DFT results

[GW (G0W0 from HSE06)] tetragonal Zr3Ba4Se10 (I4/mmm, tetragonal): calculated smallest direct gap = 1.276 eV
[optB88-vdW] trigonal Mo2W2Se3Te5 (P3m1, trigonal): calculated smallest direct gap = 0.730 eV
[HSE06+D3] orthorhombic C2N2Te (Cmce, orthorhombic): calculated smallest direct gap = 4.253 eV, hole mass (harmonic mean over directions) = 1.262 m_e
[HSE06] cubic CdHg3S4 (P-43m, cubic), fixed Pb3CdS4 cell: calculated smallest direct gap = 0.303 eV
[HSE06] Al6NAs5 (R3): calculated smallest direct gap = 1.241 eV, shear modulus (Hill average) = 49.20 GPa, Young's modulus (Hill average) = 124.2 GPa, elastic constant C11 = 159.8 GPa, elastic constant C12 = 59.68 GPa, elastic constant C13 = 40.80 GPa
[HSE06] orthorhombic ZnHg3S4 (Amm2, orthorhombic): calculated smallest direct gap = 0.953 eV
[r²SCAN] B7NP6 (I-4m2): calculated smallest direct gap = 0.758 eV
[HSEsol] rhombohedral TiZrMg2O6 (R3, rhombohedral), biaxially strained by +3% in the (11-20) plane: calculated smallest direct gap = 5.258 eV, median energy of the optical transitions = 8.966 eV